low-density a-InGaZnO₄ (ρ = 4.75 g/cm³), In atom (bonded to 4 O; to 5 O without the defect; 2.32 Å from the defect) at an O vacancy (charge +2; the missing O was bonded to 1 In and 2 Zn; nearest metals In at 2.3 Å, Zn at 2.5 Å, Zn at 2.8 Å, Ga at 3.2 Å and Ga at 3.4 Å) by HSE06 on r²SCAN geometries (remark: such values missed their lab check, which had only other elements; a learned potential made the glass) => ¹¹⁵In quadrupole coupling C_Q (eQV_zz/h) 498 MHz